DFT results

ZrTaAl4 (space group F-43m) | PBEsol | directionally averaged bare plasma frequency 4.105 eV | bulk resistivity × MFP, directional mean 16.28 10⁻¹⁶ Ω m² | VRH Poisson's ratio 0.219 | polycrystalline P-wave velocity 6.387 km/s | polycrystalline transverse sound velocity 3.830 km/s | θD from the mean sound velocity 497.3 K
InCu4Pd (space group #216) | PBEsol | directionally averaged bare plasma frequency 5.077 eV | bulk resistivity × MFP, directional mean 13.62 10⁻¹⁶ Ω m² | VRH Poisson's ratio 0.360 | polycrystalline P-wave velocity 4.654 km/s | polycrystalline transverse sound velocity 2.177 km/s | θD from the mean sound velocity 307.9 K
RhSbO4 (space group #65) | PBEsol (remark: doubtful) | directionally averaged bare plasma frequency 1.942 eV
Ta3TiSi2 (space group #42) | r2SCAN (remark: doubtful) | directionally averaged bare plasma frequency 3.776 eV
ZrSc2N2 (space group #166) | r2SCAN (remark: doubtful) | directionally averaged bare plasma frequency 2.788 eV | intraband plasma frequency ωp (E ∥ c) 1.911 eV
NbCaP (space group #129) | PBEsol | directionally averaged bare plasma frequency 3.424 eV | intraband plasma energy for polarisation parallel to the basal plane 3.769 eV | intraband plasma frequency ωp (E ∥ c) 2.599 eV | bulk resistivity × MFP, directional mean 15.66 10⁻¹⁶ Ω m² | in-plane ρλ product 13.81 10⁻¹⁶ Ω m² | ρ0 × λ (∥ c) 21.38 10⁻¹⁶ Ω m²
SrCa3Rh (space group Pm-3m) | PBEsol | directionally averaged bare plasma frequency 3.609 eV | bulk resistivity × MFP, directional mean 18.70 10⁻¹⁶ Ω m² | VRH Poisson's ratio 0.261 | polycrystalline P-wave velocity 4.116 km/s | polycrystalline transverse sound velocity 2.341 km/s | θD from the mean sound velocity 237.8 K
Pt2Y2Te (space group #187), lattice fixed to that of Y2Ni2Te | PBEsol (remark: doubtful: two programs disagree under PBEsol) | directionally averaged bare plasma frequency 1.630 eV
Ga2TeSe (space group #166), +4.5% shear, axes [11-20] and [1-100] | PBEsol (remark: doubtful: the differences between the cells may be largely numerical noise or rounding) | directionally averaged bare plasma frequency 7.351 eV | bulk resistivity × MFP, directional mean 10.05 10⁻¹⁶ Ω m²
Ru2VZr (space group #123) | PBEsol (remark: doubtful) | directionally averaged bare plasma frequency 4.391 eV | intraband plasma energy for polarisation parallel to the basal plane 4.370 eV | intraband plasma frequency ωp (E ∥ c) 4.433 eV
InLa2CaN (space group #123), lattice fixed to that of SrLa2InN | PBEsol (remark: doubtful) | directionally averaged bare plasma frequency 2.360 eV | intraband plasma energy for polarisation parallel to the basal plane 2.436 eV | intraband plasma frequency ωp (E ∥ c) 2.199 eV
AgCd5 (space group #187), lattice fixed to that of Au5Ag | PBEsol | directionally averaged bare plasma frequency 7.646 eV | intraband plasma energy for polarisation parallel to the basal plane 7.192 eV | intraband plasma frequency ωp (E ∥ c) 8.483 eV | bulk resistivity × MFP, directional mean 11.39 10⁻¹⁶ Ω m² | in-plane ρλ product 11.99 10⁻¹⁶ Ω m² | ρ0 × λ (∥ c) 10.36 10⁻¹⁶ Ω m²
Ni4LaSr (space group #216) | PBEsol | directionally averaged bare plasma frequency 3.087 eV | bulk resistivity × MFP, directional mean 13.98 10⁻¹⁶ Ω m² | VRH Poisson's ratio 0.357 | polycrystalline P-wave velocity 4.263 km/s | polycrystalline transverse sound velocity 2.010 km/s | θD from the mean sound velocity 268.1 K
Au2InZn3 (space group P-4m2) | r2SCAN | directionally averaged bare plasma frequency 8.052 eV | intraband plasma energy for polarisation parallel to the basal plane 8.280 eV | intraband plasma frequency ωp (E ∥ c) 7.574 eV | bulk resistivity × MFP, directional mean 9.504 10⁻¹⁶ Ω m² | in-plane ρλ product 9.097 10⁻¹⁶ Ω m² | ρ0 × λ (∥ c) 10.44 10⁻¹⁶ Ω m²
AgCaGe (space group #194) | r2SCAN | directionally averaged bare plasma frequency 4.963 eV | intraband plasma energy for polarisation parallel to the basal plane 4.063 eV | intraband plasma frequency ωp (E ∥ c) 6.394 eV | bulk resistivity × MFP, directional mean 13.34 10⁻¹⁶ Ω m² | in-plane ρλ product 19.89 10⁻¹⁶ Ω m² | ρ0 × λ (∥ c) 8.039 10⁻¹⁶ Ω m²
L12 Ni3Sn (space group Pm-3m) | PBEsol (remark: doubtful: two programs disagree under PBEsol) | directionally averaged bare plasma frequency 1.628 eV